Relaxed structures from a DFT study of these cases:
- C on O's site with added H near the interface of amorphous Al2O3 on amorphous InGa3Zn2O8
- C on O's site near the interface of amorphous Al2O3 on amorphous InGa3Zn2O8

They can include metastable forms and reference structures, such as a clean host or a free molecule. Learned potentials proposed many of the starting structures, and made any amorphous part.

A periodic cell (Al52CGa30HIn10O157Zn20, charge +7), relaxed in r2SCAN:
271
Lattice="11 0 0 0 11 0 0 0 25.3497" pbc="T T T"
Ga 8.471 3.784 0.115
In 2.493 3.872 0.151
O 7.8 9.286 0.233
O 0.364 10.089 0.241
Zn 7.372 0.252 0.671
Ga 9.602 9.282 0.731
Zn 3.636 1.012 0.872
O 9.163 5.404 0.928
In 0.051 6.362 1.133
O 6.372 6.884 1.1
Ga 3.232 7.291 1.052
Ga 5.56 5.029 1.18
O 5.668 3.122 1.298
O 3.651 5.482 1.326
O 1.533 7.999 1.336
O 9.064 2.84 1.572
Zn 10.998 3.086 1.65
O 0.385 1.154 1.744
O 2.879 2.682 1.923
Zn 8.236 6.724 1.933
Zn 1.377 10.118 1.901
O 8.983 10.645 2.013
O 9.836 7.956 2.111
O 6.275 0.416 2.263
O 4.285 8.12 2.409
O 0.686 4.723 2.507
O 3.055 10.932 2.566
Ga 5.947 2.144 2.808
Ga 5.78 7.202 3.028
Ga 10.129 0.657 3.052
Zn 8.578 3.889 3.062
Zn 2.645 4.397 3.088
O 5.892 5.349 3.074
O 7.453 7.953 3.357
In 7.345 10.046 3.382
Ga 3.988 9.603 3.501
Ga 2.777 1.676 3.595
O 0.302 10.097 3.607
Ga 10.547 8.391 3.733
O 7.215 2.863 3.903
O 9.062 5.541 3.925
O 0.75 7.023 3.912
O 4.569 2.058 4.035
O 9.893 2.163 4.129
Ga 10.911 5.385 4.066
O 1.797 2.986 4.481
O 5.515 9.837 4.473
O 8.662 0.018 4.709
O 3.285 5.334 4.764
Zn 5.229 5.133 4.904
Zn 2.376 7.054 4.945
O 3.077 8.812 4.933
Zn 1.64 10.089 5.049
Ga 8.1 1.802 5.089
O 5.802 7.108 5.182
O 2.816 0.632 5.293
In 7.946 6.837 5.276
O 9.576 8.221 5.276
Zn 10.982 2.814 5.543
Ga 4.688 1.216 5.699
O 0.351 4.808 5.751
O 6.567 1.244 6.061
Ga 5.398 8.761 6.086
O 6.555 4.438 6.219
In 2.434 4.045 6.288
H 8.665 3.757 6.387
In 9.19 9.902 6.404
O 8.911 2.824 6.532
O 0.471 10.517 6.574
O 4.038 2.641 6.844
Zn 10.688 6.337 6.804
O 1.186 7.495 6.751
O 7.117 9.252 6.83
O 4.763 10.621 6.932
Zn 1.895 0.947 7.035
O 8.845 6.099 7.006
O 0.992 2.639 7.301
C 6.29 4.689 7.426
Ga 6.596 10.966 7.429
O 5.317 5.454 7.738
Ga 0.783 9.057 7.651
O 4.594 8.164 7.77
O 8.535 0.303 7.897
O 2.659 5.365 7.929
Zn 2.845 7.268 7.854
O 10.028 9.063 8.304
O 7.01 4.22 8.415
In 8.043 2.342 8.496
Ga 3.921 9.939 8.498
Ga 4.348 2.058 8.552
O 3.063 0.7 8.72
O 6.085 1.398 8.736
O 2.255 9.093 8.696
Zn 8.653 5.426 8.79
Ga 0.261 2.803 8.999
Ga 4.032 5.09 9.085
O 9.575 3.562 9.298
O 0.069 0.932 9.427
Ga 9.568 10.802 9.45
O 10.264 6.346 9.694
In 5.773 7.866 9.682
Ga 9.385 7.932 9.689
O 5.431 9.904 9.675
O 4.039 3.392 9.774
O 7.697 7.114 9.791
Zn 1.72 0.228 10.151
O 1.208 3.898 10.157
O 4.285 6.491 10.24
O 8.236 0.988 10.313
Zn 6.334 0.432 10.504
O 9.47 9.434 10.736
Ga 2.699 3.435 11.145
In 10.466 4.873 11.159
O 2.78 9.991 11.177
O 2.409 1.664 11.642
In 9.276 1.616 11.917
Zn 7.73 6.75 11.889
O 5.457 1.21 12
Zn 3.879 0.265 12.066
O 8.483 5.03 12.088
O 5.877 7.532 12.125
O 10.732 0.123 12.177
O 10.584 3.056 12.191
O 3.533 4.677 12.218
Ga 4.271 6.456 12.168
Ga 2.082 9.053 12.563
Ga 9.873 9.406 12.664
Ga 1.17 1.017 12.911
O 0.43 8.242 12.85
O 8.321 8.341 12.891
O 3.142 7.643 13.024
O 0.362 5.291 13.069
O 6.379 3.528 13.488
O 8.192 1.347 13.62
Ga 6.334 1.643 13.562
Ga 6.617 8.665 13.593
Al 7.928 4.402 13.671
O 2.045 10.576 13.694
Zn 4.513 4.114 13.794
Al 10.944 3.728 13.862
Al 0.603 6.773 13.931
O 6.217 10.412 13.993
O 1 2.292 14.133
O 4.663 6.027 14.353
O 9.789 10.085 14.459
O 9.303 3.707 14.577
O 7.59 5.807 14.691
Al 3.51 7.345 14.86
O 1.989 6.404 15.009
Ga 9.186 0.715 15.076
O 10.344 7.141 15.086
O 6.149 7.883 15.207
O 3.417 9.091 15.227
O 5.481 1.583 15.277
O 3.367 3.651 15.367
Al 2.142 10.293 15.493
Al 6.001 6.073 15.563
O 0.565 4.027 15.709
Al 10.143 8.85 15.682
Al 6.171 10.985 15.663
Al 8.814 6.528 15.807
Al 1.133 2.22 15.933
Al 2.142 4.861 15.856
O 2.299 0.926 16.089
O 7.847 0.249 16.244
O 10.347 1.736 16.157
O 0.683 9.52 16.201
Al 4.726 2.911 16.281
O 8.595 8.269 16.288
Al 9.687 3.502 16.449
O 5.809 4.361 16.403
O 3.941 7.282 16.849
Al 6.91 8.402 16.823
O 5.656 9.769 16.792
O 9.029 5.137 16.873
Al 4.085 9.051 16.901
O 8.02 2.856 17.075
O 6.887 6.493 17.176
Al 7.325 4.49 17.373
O 2.296 5.16 17.561
O 2.853 10.057 17.564
Al 7.939 1.241 17.737
O 4.272 2.075 17.739
O 1.491 2.51 17.777
Al 2.685 0.978 17.967
Al 1.087 9.503 17.993
Al 2.833 6.743 18.15
O 10.345 3.493 18.299
O 1.417 7.771 18.298
O 6.478 0.654 18.483
O 0.987 0.203 18.644
Al 1.245 4.177 18.643
O 7.069 8.604 18.575
O 10.369 9.1 18.575
O 9.362 0.818 18.684
Al 10.926 1.759 18.654
Al 7.387 6.862 18.972
O 7.553 4.741 19.116
O 9.133 6.737 19.087
Al 9.504 4.946 19.197
Al 10.814 7.417 19.21
Al 5.083 1.588 19.289
O 0.301 5.568 19.346
Al 6.426 10.077 19.487
Al 9.496 10.252 19.586
O 3.416 0.852 19.687
O 3.658 6.648 19.675
O 4.807 9.278 19.697
O 2.299 4.022 20.107
O 5.936 2.898 20.244
O 6.14 6.468 20.163
O 0.611 1.939 20.303
O 7.965 10.107 20.421
Al 1.115 0.173 20.566
Al 6.223 4.709 20.576
O 5.646 0.409 20.732
Al 5.008 7.777 20.691
O 2.188 9.704 20.655
Al 3.105 5.454 20.83
Al 3.886 10.426 20.764
O 9.661 4.621 20.922
O 0.122 7.596 20.925
O 10.514 10.502 20.948
Al 1.563 2.944 21.341
Al 6.539 1.728 21.532
Al 0.177 5.743 21.457
O 4.553 4.743 21.584
Al 1.777 8.128 21.616
O 1.916 6.263 21.789
O 6.257 8.524 21.836
O 3.695 8.048 21.94
O 8.242 2.129 21.966
Al 8.732 3.856 22.144
O 7.191 4.768 22.13
Al 7.66 9.489 22.054
O 2.94 2.39 22.336
O 1.181 0.482 22.384
O 0.722 4.038 22.352
O 3.999 10.793 22.639
Al 4.315 3.404 22.704
Al 10.75 10.243 22.685
O 9.23 9.063 22.795
O 5.724 2.384 22.948
O 7.141 10.985 23.027
O 10.346 6.008 23.055
O 0.997 8.945 23.097
Al 2.661 0.819 23.17
Al 8.465 1.22 23.504
Al 9.52 7.452 23.521
Al 6.748 5.686 23.577
Al 4.334 7.97 23.553
Al 5.439 10.753 23.707
O 9.343 3.725 23.819
O 10.042 0.528 23.935
Al 0.03 4.437 23.896
O 5.359 6.632 24.01
O 7.867 7.002 24.005
O 5.412 9.14 24.417
O 4.216 3.606 24.459
O 2.96 7.995 24.698
Al 5.831 2.614 24.831
Al 1.192 8.563 24.813
O 2.24 0.808 24.871
O 7.601 1.892 24.906
O 6.742 4.446 24.916
O 0.558 2.874 25.039
O 1.129 5.364 25.011
O 10.455 7.862 24.981
Al 6.67 7.976 24.982
O 5.165 0.891 25.053
Al 0.443 0.992 25.191

A periodic cell (Al52CGa30HIn10O157Zn20, charge +5), relaxed in r2SCAN:
271
Lattice="11 0 0 0 11 0 0 0 25.3497" pbc="T T T"
Ga 8.44 3.765 0.092
O 0.33 10.034 0.218
In 2.495 3.932 0.299
O 7.806 9.284 0.26
Zn 7.3 0.224 0.512
Zn 3.64 0.902 0.709
O 9.108 5.408 0.753
Ga 9.597 9.216 0.797
Ga 5.557 5.043 1.032
In 10.987 6.278 1.047
Ga 3.184 7.297 1
O 3.733 5.555 1.068
O 6.466 6.827 1.131
O 5.762 3.152 1.254
O 1.47 7.902 1.325
O 8.974 2.866 1.62
Zn 10.911 2.97 1.585
O 0.373 1.066 1.695
O 2.974 2.462 1.698
Zn 1.342 10.126 1.878
Zn 8.274 6.476 2.137
O 9.049 10.595 2.077
O 6.344 0.446 2.168
O 0.643 4.636 2.25
O 9.798 7.839 2.167
O 4.284 8.134 2.331
O 3.039 10.91 2.464
Ga 6.094 2.162 2.738
Ga 5.725 7.142 2.929
Ga 10.189 0.618 3.12
O 5.575 5.316 3.05
Zn 8.799 3.768 3.298
In 7.399 10.091 3.317
Ga 2.86 1.9 3.427
Ga 3.968 9.628 3.369
O 7.278 8.012 3.463
O 0.287 9.924 3.608
Ga 10.593 8.155 3.772
O 8.681 5.575 3.884
O 4.672 2.223 3.995
O 7.333 2.692 3.974
Zn 4.172 4.493 3.989
Ga 0.991 4.856 3.98
O 10.308 2.205 4.071
O 0.795 6.777 4.177
O 2.391 3.576 4.264
O 5.452 10.178 4.329
O 8.691 0.024 4.8
O 3.089 8.945 4.87
Zn 1.643 10.22 4.956
O 2.733 0.86 5.133
Ga 7.883 1.659 5.336
In 7.758 6.79 5.293
Zn 2.367 7.249 5.26
O 3.386 5.618 5.426
O 5.649 7.322 5.367
O 9.599 8.062 5.373
Ga 4.638 1.219 5.617
O 0.419 4.599 5.734
Ga 5.493 9.088 5.828
Zn 10.6 2.78 5.884
Zn 10.72 6.402 6.225
O 6.395 1.048 6.254
In 9.187 9.852 6.527
O 8.805 2.618 6.604
In 2.407 4.037 6.563
O 0.522 10.392 6.582
H 8.84 4.86 6.654
Zn 4.548 6.44 6.789
O 7.13 9.249 6.767
O 3.974 2.535 6.884
O 8.972 5.782 6.95
O 6.228 5.28 6.975
O 1.282 7.278 7.014
O 4.653 10.317 6.973
Zn 1.884 0.841 7.062
O 0.963 2.523 7.368
Ga 0.749 8.908 7.673
Ga 6.501 10.742 7.786
C 6.199 4.719 8.093
O 3.195 5.322 8.085
O 8.472 0.092 8.207
O 4.422 7.806 8.35
O 10.01 8.841 8.286
In 8.036 2.233 8.514
Ga 4.33 1.872 8.56
Ga 3.89 9.659 8.588
O 3.08 0.513 8.668
O 7.259 4.247 8.653
O 6.075 1.362 8.831
Zn 2.487 7.02 8.86
O 2.083 9.12 8.869
Zn 8.939 5.313 9.031
Ga 0.273 2.655 9.129
Ga 4.556 4.738 9.191
O 9.594 3.357 9.421
O 5.695 9.901 9.493
O 0.082 0.821 9.611
O 10.385 6.364 9.838
O 7.846 7.042 9.823
Ga 9.46 7.951 9.821
O 4.149 3.092 9.906
O 1.429 3.875 9.879
Ga 9.454 10.962 9.884
In 5.889 7.816 10.005
Zn 1.795 10.944 10.125
O 4.855 5.972 10.483
O 8.156 1.16 10.567
Zn 6.237 0.474 10.68
O 2.107 6.858 10.841
Ga 2.679 3.146 11.04
O 9.663 9.447 10.951
In 0.505 5.343 11.221
O 3 9.774 11.159
O 2.192 1.462 11.46
In 9.117 2.613 11.777
Ga 3.653 6.188 11.824
Zn 7.728 6.377 11.939
Ga 2.131 8.457 12.044
O 5.177 1.074 12.122
O 10.915 3.512 12.099
O 8.179 4.543 12.134
O 6.108 7.585 12.059
O 3.108 4.463 12.249
Zn 3.582 0.111 12.487
O 10.164 0.888 12.771
Ga 0.944 1.269 12.867
Ga 9.82 9.177 12.904
O 3.429 7.526 13.042
O 8.507 7.887 13.037
O 0.543 8.323 12.989
O 0.537 5.644 13.281
Ga 6.149 1.82 13.479
O 1.913 10.796 13.48
O 7.999 2.104 13.622
O 5.984 3.663 13.594
Ga 6.748 8.467 13.561
Zn 4.141 4.052 13.818
Al 7.804 4.097 13.837
O 6.614 10.254 13.821
Al 0.155 4.016 13.904
O 1.31 2.621 13.989
Al 0.661 7.044 14.297
O 9.722 10.021 14.528
O 9.493 3.978 14.588
Ga 9.386 0.908 14.652
O 7.477 5.633 14.745
Al 3.749 7.505 14.891
O 4.215 5.702 14.965
O 5.793 7.651 15.025
O 3.428 9.304 15.11
O 5.5 1.411 15.194
O 2.083 6.795 15.247
Al 2.031 10.406 15.191
O 10.337 7.264 15.384
Al 6.465 10.915 15.426
O 3.281 3.413 15.51
Al 5.877 5.814 15.613
O 0.838 4.272 15.721
Al 8.763 6.496 15.731
Al 1.485 2.471 15.795
Al 2.517 5.119 15.823
O 10.529 1.889 15.883
O 8.067 0.388 15.988
O 2.314 0.917 16.025
Al 9.983 8.971 16.033
O 8.286 8.224 16.091
O 0.725 9.59 16.077
Al 4.779 2.728 16.229
Al 9.793 3.54 16.389
O 5.832 4.15 16.47
O 5.766 9.797 16.556
Al 6.642 8.225 16.743
Al 4.107 9.346 16.762
O 9.02 5.174 16.92
O 8.115 2.871 16.979
O 4.081 7.611 16.955
O 6.727 6.388 17.167
Al 7.349 4.427 17.375
Al 8.035 1.229 17.547
O 2.615 5.287 17.566
O 4.332 1.952 17.699
O 1.6 2.568 17.734
O 2.955 10.171 17.677
Al 1.201 9.589 17.813
Al 2.723 1.003 17.917
Al 2.946 6.942 18.143
O 10.268 9.108 18.132
O 10.379 3.466 18.198
O 1.479 7.918 18.282
O 6.587 0.637 18.366
Al 1.348 4.3 18.417
O 9.435 0.816 18.537
O 6.956 8.548 18.468
O 0.992 0.212 18.573
Al 10.997 1.801 18.55
O 0.263 5.664 18.786
Al 7.356 6.847 18.931
Al 9.557 5.024 18.989
Al 10.846 7.409 19.015
O 7.575 4.763 19.1
O 9.102 6.829 19.057
Al 5.156 1.565 19.233
Al 6.472 10.071 19.371
Al 9.534 10.236 19.382
O 3.43 0.916 19.702
O 3.638 6.762 19.735
O 4.853 9.324 19.704
O 2.178 4.159 20.046
O 0.608 1.912 20.241
O 5.954 2.927 20.167
O 6.125 6.477 20.155
O 8.027 10.038 20.274
Al 1.141 0.155 20.467
Al 6.239 4.718 20.531
O 5.741 0.446 20.642
O 2.238 9.706 20.624
Al 5.022 7.82 20.684
Al 3.907 10.47 20.7
O 9.793 4.71 20.758
Al 3.099 5.497 20.815
O 0.203 7.513 20.75
O 10.568 10.358 20.766
Al 1.525 2.987 21.231
Al 6.582 1.786 21.464
Al 0.182 5.772 21.517
Al 1.819 8.125 21.544
O 4.535 4.731 21.558
O 1.919 6.259 21.84
O 6.284 8.563 21.82
O 8.287 2.209 21.856
Al 7.702 9.519 21.945
Al 8.84 3.95 22.026
O 3.716 8.054 21.957
O 7.26 4.818 22.052
O 2.886 2.398 22.248
O 1.154 0.423 22.281
O 0.671 4.013 22.313
Al 10.748 10.201 22.558
O 4.034 10.836 22.555
Al 4.265 3.388 22.683
O 9.242 9.043 22.706
O 7.205 0.035 22.925
O 5.724 2.414 22.874
O 10.255 5.972 23.029
O 0.951 8.879 23.025
Al 2.631 0.805 23.057
Al 8.541 1.335 23.42
Al 6.747 5.708 23.502
Al 9.489 7.454 23.499
Al 4.334 7.991 23.568
Al 5.495 10.742 23.586
O 10.062 0.512 23.834
O 9.338 3.636 23.755
Al 0.042 4.303 23.901
O 5.364 6.648 24.027
O 7.841 7.027 23.961
O 4.16 3.509 24.446
O 5.454 9.155 24.387
O 2.213 0.674 24.745
O 2.941 8.097 24.688
O 7.624 1.911 24.84
Al 5.827 2.615 24.761
O 6.714 4.442 24.805
Al 1.147 8.551 24.764
O 1.121 5.321 24.921
O 5.245 0.851 24.971
O 0.548 2.8 25.004
O 10.413 7.844 24.966
Al 6.692 7.964 24.991
Al 0.447 0.926 25.12

A periodic cell (Al52CGa30HIn10O157Zn20, charge +5), relaxed in r2SCAN:
271
Lattice="11 0 0 0 11 0 0 0 25.3497" pbc="T T T"
Ga 8.444 3.784 0.103
O 0.318 10.049 0.208
In 2.475 3.949 0.313
O 7.806 9.278 0.267
Zn 7.439 0.265 0.58
O 9.12 5.422 0.743
Zn 3.634 0.929 0.752
Ga 9.605 9.213 0.775
In 10.997 6.286 1.042
Ga 3.184 7.295 0.991
Ga 5.54 5.048 1.051
O 3.72 5.557 1.083
O 6.456 6.821 1.142
O 5.743 3.161 1.264
O 1.474 7.921 1.307
O 8.956 2.871 1.623
Zn 10.895 2.995 1.586
O 0.348 1.091 1.682
O 2.942 2.484 1.721
Zn 1.33 10.191 1.853
O 9.032 10.634 2.017
Zn 8.271 6.497 2.116
O 9.807 7.856 2.141
O 6.348 0.482 2.153
O 0.655 4.643 2.238
O 4.284 8.122 2.316
O 3.027 10.923 2.458
Ga 6.085 2.186 2.75
Ga 5.707 7.132 2.974
Ga 10.157 0.645 3.112
O 5.562 5.305 3.06
Zn 8.799 3.793 3.3
Ga 3.948 9.62 3.324
In 7.379 10.087 3.27
O 7.282 8.02 3.436
Ga 2.832 1.952 3.451
O 0.291 9.961 3.57
Ga 10.665 8.164 3.713
O 8.7 5.603 3.846
O 4.655 2.257 3.996
O 10.314 2.252 4.041
O 7.318 2.737 3.979
Zn 4.175 4.502 4.034
Ga 0.98 4.893 3.975
O 0.882 6.801 4.087
O 2.372 3.615 4.294
O 5.439 10.163 4.258
O 8.696 0.061 4.695
O 3.1 8.943 4.858
Zn 1.661 10.239 4.91
O 2.714 0.891 5.127
In 7.773 6.837 5.246
Ga 7.873 1.667 5.306
Zn 2.372 7.243 5.265
O 5.61 7.286 5.28
O 9.668 8.095 5.279
O 3.397 5.618 5.489
Ga 4.611 1.243 5.607
O 0.395 4.66 5.734
Ga 5.437 9.06 5.739
Zn 10.569 2.859 5.855
O 6.376 1.029 6.19
Zn 10.643 6.394 6.287
In 9.178 9.832 6.376
O 0.53 10.393 6.523
O 8.827 2.54 6.595
In 2.399 4.061 6.597
O 7.104 9.217 6.624
Zn 4.592 6.43 6.806
O 3.982 2.558 6.878
O 4.63 10.3 6.902
O 6.225 5.243 7.024
O 8.844 6.232 6.974
O 1.265 7.248 7.008
Zn 1.833 0.855 7.061
H 8.56 5.351 7.259
O 0.944 2.567 7.353
Ga 0.749 8.91 7.6
Ga 6.491 10.706 7.678
O 8.453 0.034 8.017
C 6.282 4.76 8.175
O 3.227 5.272 8.168
O 9.989 8.837 8.193
O 4.392 7.779 8.34
Ga 4.353 1.886 8.543
In 8.056 2.152 8.472
Ga 3.868 9.66 8.512
O 3.088 0.529 8.636
O 7.397 4.268 8.618
O 6.1 1.35 8.779
Zn 2.475 6.998 8.815
O 2.072 9.109 8.813
Ga 0.236 2.552 9.102
Ga 4.629 4.785 9.281
O 0.109 0.673 9.358
O 5.653 9.901 9.387
O 9.536 3.082 9.615
Ga 9.385 7.709 9.573
Ga 9.53 10.647 9.581
O 10.185 6.076 9.784
O 4.21 3.094 9.913
O 7.703 7.054 9.93
O 1.408 3.699 9.962
Zn 8.562 4.953 10.14
In 5.787 7.878 10.062
Zn 1.789 10.93 10.085
O 8.198 0.772 10.448
Zn 6.257 0.386 10.605
O 4.849 6.013 10.621
O 9.694 9.183 10.709
O 2.016 6.762 10.788
Ga 2.764 3.058 11.069
In 0.433 5.196 11.132
O 2.995 9.732 11.093
O 2.306 1.371 11.509
In 9.332 1.912 11.73
Ga 3.522 6.109 11.862
Ga 2.051 8.436 11.918
O 8.206 5.045 12.04
O 10.601 0.218 12.113
O 5.289 1.014 12.099
O 10.663 3.373 12.078
Zn 7.728 6.907 12.069
O 6.038 8.034 12.122
O 3.172 4.35 12.31
Zn 3.743 10.969 12.443
Ga 9.934 9.464 12.658
Ga 1.103 0.938 12.881
O 0.489 8.279 12.894
O 3.254 7.514 12.988
O 8.47 8.39 13.102
O 0.462 5.445 13.193
O 8.254 1.502 13.492
Ga 6.339 1.558 13.545
O 6.322 3.467 13.473
Ga 6.709 8.829 13.65
O 2.146 10.617 13.575
Al 7.859 4.383 13.655
Al 10.966 3.822 13.806
Zn 4.506 4.115 13.763
O 0.939 2.301 14.037
Al 0.641 6.914 14.091
O 6.364 10.556 14.114
O 9.323 3.786 14.527
O 4.624 5.914 14.502
O 9.891 10.202 14.464
O 7.581 5.81 14.688
Al 3.628 7.371 14.794
Ga 9.217 0.841 14.966
O 2.053 6.518 15.091
O 10.353 7.221 15.197
O 6.096 7.904 15.174
O 3.467 9.118 15.182
O 5.514 1.638 15.315
Al 2.151 10.298 15.324
O 3.336 3.609 15.369
Al 5.997 6.073 15.577
O 0.618 4.077 15.654
Al 10.121 8.958 15.717
Al 6.245 0.104 15.786
Al 1.194 2.263 15.844
Al 2.205 4.916 15.831
Al 8.785 6.593 15.814
O 2.292 0.904 16.029
O 10.388 1.808 16.115
O 0.749 9.52 16.139
O 7.948 0.344 16.222
O 8.535 8.364 16.227
Al 4.731 2.944 16.277
Al 9.745 3.56 16.402
O 5.824 4.37 16.454
Al 6.868 8.417 16.799
O 5.681 9.815 16.793
O 9.068 5.184 16.861
O 4.032 7.349 16.895
Al 4.101 9.104 16.856
O 8.079 2.909 17.053
O 6.939 6.521 17.14
Al 7.362 4.513 17.357
O 2.366 5.188 17.544
O 2.908 10.088 17.589
Al 8.006 1.303 17.72
O 4.273 2.078 17.716
O 1.532 2.53 17.718
Al 2.702 0.977 17.912
Al 1.147 9.524 17.921
Al 2.887 6.784 18.133
O 10.394 3.524 18.253
O 1.461 7.802 18.273
O 6.514 0.695 18.414
O 10.39 9.119 18.469
O 1.006 0.214 18.589
Al 10.972 1.784 18.58
Al 1.285 4.203 18.594
O 7.065 8.612 18.551
O 9.407 0.851 18.664
Al 7.409 6.881 18.956
O 7.577 4.789 19.091
Al 9.542 4.986 19.13
O 9.158 6.781 19.053
Al 10.854 7.439 19.156
Al 5.093 1.612 19.253
O 0.328 5.601 19.267
Al 6.446 10.104 19.445
Al 9.524 10.26 19.517
O 3.423 0.874 19.664
O 3.666 6.671 19.684
O 4.832 9.305 19.689
O 2.311 4.043 20.079
O 6.146 6.491 20.137
O 0.633 1.943 20.241
O 5.938 2.941 20.188
O 7.993 10.121 20.364
Al 1.133 0.175 20.505
Al 6.226 4.736 20.551
O 2.21 9.703 20.621
O 5.683 0.453 20.671
Al 5.02 7.803 20.678
Al 3.894 10.448 20.721
Al 3.11 5.469 20.826
O 9.681 4.646 20.853
O 0.143 7.604 20.876
O 10.54 10.477 20.882
Al 1.573 2.943 21.293
Al 0.174 5.75 21.437
Al 6.539 1.784 21.49
O 4.554 4.759 21.595
Al 1.79 8.134 21.591
O 1.91 6.266 21.78
O 6.277 8.554 21.803
O 8.244 2.175 21.891
O 3.712 8.042 21.939
Al 7.686 9.513 22.007
Al 8.759 3.903 22.1
O 7.215 4.812 22.081
O 1.191 0.479 22.308
O 2.942 2.386 22.29
O 0.703 4.024 22.292
Al 10.757 10.237 22.628
O 4.031 10.799 22.581
Al 4.282 3.422 22.727
O 9.242 9.055 22.745
O 5.722 2.427 22.904
O 7.176 0.012 22.978
O 10.296 5.979 23.009
Al 2.666 0.804 23.11
O 0.985 8.937 23.062
Al 8.503 1.291 23.44
Al 6.739 5.71 23.531
Al 9.504 7.442 23.489
Al 4.337 7.991 23.559
Al 5.478 10.742 23.649
O 9.339 3.66 23.776
O 10.054 0.533 23.856
Al 0.044 4.358 23.869
O 5.356 6.646 24.031
O 7.844 7.03 23.959
O 5.453 9.142 24.399
O 4.164 3.546 24.479
O 2.947 8.091 24.675
O 2.207 0.685 24.784
Al 5.817 2.617 24.794
O 6.718 4.443 24.825
Al 1.159 8.56 24.788
O 7.616 1.909 24.853
O 1.134 5.351 24.907
O 5.192 0.88 24.98
O 0.55 2.833 24.996
O 10.427 7.844 24.952
Al 6.694 7.96 25.012
Al 0.442 0.965 25.13
